Simulation summary

ωB97X-D3(BJ) predicts that gaseous LaCl3(AsH3)⁻ (doublet, anion of: (arsine)trichlorolanthanum) has a zero point energy (ZPE) of 0.720 eV, a lowest harmonic vibrational wavenumber of 32 1/cm and a max. harmonic vib. freq. of 2288 1/cm.
ωB97X-D3(BJ) predicts that gaseous Ga(CH2Ph)Cl2 (name: (benzyl)dichlorogallium) has a zero point energy (ZPE) of 3.327 eV.
ωB97X-D3(BJ) gives gaseous GaCl2(NEtMe) (name: dichloro(ethylmethylamido)gallium) a zero point energy (ZPE) of 3.108 eV.
ωB97X-D3(BJ) predicts that gaseous WO2(OH)(OtBu)⁺ (doublet, cation of: (tert-butoxo)(hydroxo)dioxotungsten) has a zero point energy (ZPE) of 3.897 eV.
ωB97X-D3(BJ) predicts that gaseous SiMe3(OtBu)⁺ (doublet, cation of: (tert-butoxy)trimethylsilane) has a zero point energy (ZPE) of 6.438 eV.
ωB97X-D3(BJ) gives gaseous AlH(NHtBu) (name: (tert-butylamido)hydridoaluminium) a zero point energy (ZPE) of 3.944 eV.
ωB97X-D3(BJ) predicts that gaseous La(iPrCp)3⁻ (doublet, rearranged, anion of: tris(isopropylcyclopentadienyl)lanthanum) has a zero point energy (ZPE) of 13.743 eV.
ωB97X-D3(BJ) predicts that gaseous CFBrI⁺ (singlet, cation of: bromofluoroiodomethyl radical) has a zero point energy (ZPE) of 0.235 eV.
ωB97X-D3(BJ) predicts that gaseous GaOF⁺ (doublet, cation of: fluorooxogallium) has a zero point energy (ZPE) of 0.120 eV.
ωB97X-D3(BJ) predicts that gaseous ZnMe(OAc)⁺ (doublet, cation of: (acetato)(methyl)zinc) has a zero point energy (ZPE) of 2.298 eV.
ωB97X-D3(BJ) predicts that gaseous HCOCl⁻ (doublet, in loosely held pieces, anion of: formyl chloride) has a zero point energy (ZPE) of 0.390 eV.
ωB97X-D3(BJ) gives gaseous TaCl4(dmae) (name: tetrachloro(2-dimethylaminoethoxo)tantalum) a zero point energy (ZPE) of 4.185 eV.
ωB97X-D3(BJ) gives gaseous ScI2(OH) (name: hydroxodiiodoscandium) a zero point energy (ZPE) of 0.385 eV, a lowest harmonic vibrational wavenumber of 50 1/cm and a max. harmonic vib. freq. of 3985 1/cm.
ωB97X-D3(BJ) gives gaseous SiFI (name: fluoroiodosilylene) a zero point energy (ZPE) of 0.090 eV.
ωB97X-D3(BJ) gives gaseous SnMeF2 (name: difluoro(methyl)tin) a zero point energy (ZPE) of 1.070 eV, a lowest harmonic vibrational wavenumber of 68 1/cm and a max. harmonic vib. freq. of 3211 1/cm.
ωB97X-D3(BJ) gives gaseous MoOCl⁻ (triplet, anion of: chlorooxomolybdenum) (remark: a ground state's spin is unsure) a zero point energy (ZPE) of 0.090 eV.
ωB97X-D3(BJ) predicts that gaseous Se(SiH3)2 (name: bis(silyl)selenium) has a zero point energy (ZPE) of 1.418 eV.
ωB97X-D3(BJ) gives gaseous La(SiH3)Cl2⁻ (doublet, anion of: dichloro(silyl)lanthanum) a zero point energy (ZPE) of 0.652 eV and a max. harmonic vib. freq. of 2088 1/cm.
ωB97X-D3(BJ) predicts that gaseous MoCp(CO)(NO) (name: carbonyl(cyclopentadienyl)(nitrosyl)molybdenum) has a zero point energy (ZPE) of 2.776 eV.
ωB97X-D3(BJ) gives gaseous NbF5(AsH3)⁺ (doublet, in loosely held pieces, cation of: (arsine)pentafluoroniobium) a zero point energy (ZPE) of 0.972 eV.
ωB97X-D3(BJ) gives gaseous Pd(allyl) (name: (allyl)palladium) a zero point energy (ZPE) of 1.873 eV.
ωB97X-D3(BJ) predicts that gaseous GaBr3(OMe2)⁺ (doublet, cation of: tribromo(dimethyl ether)gallium) has a zero point energy (ZPE) of 2.326 eV.
ωB97X-D3(BJ) gives gaseous AsMe2(NHMe)⁺ (doublet, cation of: dimethyl(methylamino)arsine) a zero point energy (ZPE) of 3.526 eV.
ωB97X-D3(BJ) gives gaseous Ru(O)H2⁻ (doublet, anion of: dihydridooxoruthenium) a zero point energy (ZPE) of 0.385 eV.
ωB97X-D3(BJ) gives gaseous SiH2=NH⁺ (doublet, cation of: silanimine) a zero point energy (ZPE) of 0.770 eV, a lowest harmonic vibrational wavenumber of 341 1/cm and a max. harmonic vib. freq. of 3640 1/cm.
ωB97X-D3(BJ) gives gaseous AsH2(NH2)⁺ (doublet, cation of: aminoarsine) a zero point energy (ZPE) of 1.141 eV, a lowest harmonic vibrational wavenumber of 408 1/cm and a max. harmonic vib. freq. of 3639 1/cm.
ωB97X-D3(BJ) predicts that gaseous CuHF⁻ (singlet, anion of: fluorohydridocopper) has a zero point energy (ZPE) of 0.198 eV.
ωB97X-D3(BJ) gives gaseous FeCpH(CO)2 (name: dicarbonyl(cyclopentadienyl)hydridoiron) a zero point energy (ZPE) of 3.043 eV.
ωB97X-D3(BJ) predicts that gaseous MnF3⁺ (quartet, cation of: manganese trifluoride) has a zero point energy (ZPE) of 0.193 eV.
ωB97X-D3(BJ) gives gaseous MoFCl⁻ (sextet, anion of: chlorofluoromolybdenum) a zero point energy (ZPE) of 0.057 eV.
ωB97X-D3(BJ) predicts that gaseous SnCl4(py) (name: tetrachloro(pyridine)tin) has a zero point energy (ZPE) of 2.647 eV.
ωB97X-D3(BJ) gives gaseous 1,3-C4F6 (name: hexafluoro-1,3-butadiene) a zero point energy (ZPE) of 1.088 eV.